tetragonal Sr$_{2}$Ca$_{2}$Bi$_{2}$S (space group I4/mmm, tetragonal) / r2SCAN+rVV10 / calculated electronic band gap 1.07 eV